DFT results

compound & space group & system & functional & remark & result \\
\hline
alpha-cristobalite SiO2 (101) surface carrying 4.9 × 10¹⁴ single silanols/cm² & - & band of the torsion of OH bonded to Si (the lower in wavenumber of 2 such; one mode per cell) at the reacting site after the step O-H* + SiPh(OMe)3 → O-SiPh(OMe)2* + MeOH, in-plane cell area of 1.6 nm² & GGA-PBEsol & such values missed their lab check in r2SCAN+rVV10; the product may have lower forms; less sure, as it couples to atoms that were held & harmonic normal-mode frequency 693 1/cm \\
β-Si3N4(0001) with 6.0 NH2 and 6.0 NH per nm² & - & band of the symmetric N-H stretch of weakly hydrogen-bonded NH2 bonded to Si (3 modes per cell) at the reacting site before the step N-H* + Si(nPr)Cl3 → N-Si(nPr)Cl2* + HCl, 1.5 nm² cell & r²SCAN+rVV10 & such values missed their lab check in r2SCAN+rVV10 & harmonic vibrational frequency (intensity-weighted average) 3498 1/cm; harmonic band position after H → D exchange 2528 1/cm \\
Cu2O & Pn-3m & N on O's site, charge -1, Td symmetry, local vibrational mode: the only one, 3-fold degenerate & HSE06 at r²SCAN's lattice & its lab check passed, but had no case like this & mode frequency (harmonic) 705 1/cm \\
corundum (Al2O3) & - & Al-site C next to Al-site Zn (CAl–ZnAl), charge +2, C1 symmetry, local vibrational mode: the highest of 3, mainly a stretch of O-C & PBEsol at r²SCAN's lattice & its lab check passed, but had no case like this & mode frequency (harmonic) 1432 1/cm \\
otherwise H-terminated Si(110) & - & band of the rock of SbH2 bonded to Si (one mode per cell) at the reacting site after the step SbH3(g) → SbH2* + H* (at two bonded surface atoms (bare Si and bare Si)), in-plane cell area of 1.3 nm² & rev-vdW-DF2 & the product may have lower forms & harmonic normal-mode frequency 519 1/cm \\
clean Cu(111) surface & - & band of the skeletal bend at CH bonded to two C (mixed with the skeletal bend at CH bonded to two C and Cu; skeletal bend at C bonded to two C and N; the highest in wavenumber of 5 such; one mode per cell) at the reacting site after the step aniline → NHPh* + H* (aniline dissociates at a bond to H), in-plane cell area of 0.9 nm² & rev-vdW-DF2 & such values missed their lab check in r2SCAN+rVV10; the product may have lower forms & harmonic normal-mode frequency 981 1/cm \\
hydroxylated monoclinic HfO2(-111), with 2.3 terminal OH and 2.3 bridging OH per nm² & - & band of the O-H stretch of OH bonded to two Hf (one mode per cell) at the reacting site after the step O-H* + HfBr4 → O-HfBr3* + HBr, 1.3 nm² cell & GGA-PBEsol & such values missed their lab check in r2SCAN+rVV10; the product may have lower forms & harmonic normal-mode frequency 3661 1/cm \\
ZnO(0001) (wurtzite, hydroxylated, bridging OH 5.6/nm²) & - & band of the bend of OH bonded to three Zn (the higher in wavenumber of 2 such; 4 modes per cell) at the reacting site before the step O-H* + MoO2Cl2 → O-MoO2Cl* + HCl, in-plane cell area of 1.1 nm² & GGA-PBEsol & such values missed their lab check in r2SCAN+rVV10; the slab has an unscreened polarization field & harmonic vibrational frequency (intensity-weighted average) 579 1/cm \\
gaseous CrBr3⁻ & - & quintet, anion of: chromium tribromide & ωB97X-D3(BJ) & - & harmonic normal-mode frequency no. 1 of 6 counted from the lowest 39 1/cm; harmonic normal-mode frequency no. 2 of 6 counted from the lowest 58 1/cm; harmonic normal-mode frequency no. 3 of 6 counted from the lowest 95 1/cm; harmonic normal-mode frequency no. 4 of 6 counted from the lowest 180 1/cm; harmonic normal-mode frequency no. 5 of 6 counted from the lowest 300 1/cm; harmonic normal-mode frequency no. 6 of 6 counted from the lowest 318 1/cm \\
zinc-blende GaAs & - & As-site N next to an As vacancy defect (NAs–VAs), charge -1, C1 symmetry, local vibrational mode: the 2nd highest of 3 & r²SCAN & - & mode frequency (harmonic) 458 1/cm; ω_harm (64-site cell, 1 k-point) 448 1/cm; harmonic LVM frequency (defect nitrogen as ¹⁵N instead of ¹⁴N) 444 1/cm \\
2H-MoS2 & P63/mmc & F on S's site next to interstitial H, 2H polytype, at the measured lattice, charge 0, Cs symmetry, local vibrational mode: the 3rd highest of 3, a bend or wag of H across its bonds to Mo and F & GGA-PBEsol & - & mode frequency (harmonic) 617 1/cm \\
rutile SnO2 & P42/mnm, #136 & Sn-site In next to an interstitial H atom (In_Sn–H_i), charge 0, C1 symmetry, local vibrational mode: the 3rd highest of 3, a bend or wag of H across its bond to O & RPBE at r²SCAN's lattice & may lie within the host's longitudinal optical band & mode frequency (harmonic) 858 1/cm \\
HfZrO4 & Pc, #7 & Hf-site Y next to an interstitial H atom (Y_Hf–H_i), polar orthorhombic phase, Hf and Zr in alternate (001) planes, charge -2, C1 symmetry, local vibrational mode: the 2nd highest of 3 & RPBE at r²SCAN's lattice & - & mode frequency (harmonic) 1190 1/cm \\
2H-WS2 & - & S-site C next to an interstitial H atom (C_S–H_i), 2H polytype, at the measured lattice, charge -1, C3v symmetry, local vibrational mode: the 2nd highest of 4, a bend or wag of H across its bond to C, 2-fold degenerate & HSE06 & - & mode frequency (harmonic) 889 1/cm \\
zinc-blende SiGe & - & Ge-site B next to an interstitial H atom (B_Ge–H_i), an ordered alloy, charge 0, C3v symmetry, local vibrational mode: the 3rd highest of 6 & RPBE at r²SCAN's lattice & - & ω_harm (64-site cell, 1 k-point) 560 1/cm \\
gaseous SnFCl2⁺ & - & singlet, cation of: dichlorofluorotin & ωB97X-D3(BJ) & - & harmonic normal-mode frequency no. 1 of 6 counted from the lowest 100 1/cm; harmonic normal-mode frequency no. 2 of 6 counted from the lowest 127 1/cm; harmonic normal-mode frequency no. 3 of 6 counted from the lowest 150 1/cm; harmonic normal-mode frequency no. 4 of 6 counted from the lowest 430 1/cm; harmonic normal-mode frequency no. 5 of 6 counted from the lowest 496 1/cm; harmonic normal-mode frequency no. 6 of 6 counted from the lowest 725 1/cm \\
otherwise H-covered Ge(110) & - & band of the bend of GeH bonded to two Ge (the higher in wavenumber of 2 such; one mode per cell) at the reacting site after the step GeH3* → GeH* + H2(g) (at two bonded surface atoms (Ge-GeH3 and Ge-H)), 1.4 nm² cell & GGA-PBEsol & the product may have lower forms & harmonic normal-mode frequency 507 1/cm \\
clean Ru(0001) surface & - & loss peak (mostly the C-H stretch of CH3 bonded to N; the highest in wavenumber of 3 such) in the infrared difference spectrum (after less before, reacting groups only, field normal to the surface, 20 cm-1 line width) of the step NMe2* + H* → HNMe2 (earlier: HNMe2 dissociates at a bond to H), in-plane cell area of 1.0 nm² & r²SCAN+rVV10 & such values missed their lab check in r2SCAN+rVV10; the product may have lower forms & harmonic normal-mode frequency 2982 1/cm \\
diamond (C) & - & substitutional Si next to a native C interstitial (Si_C–C_i), charge -2, Cs symmetry, local vibrational mode: the 2nd highest of 2 & HSE06 at r²SCAN's lattice & - & mode frequency (harmonic) 1662 1/cm \\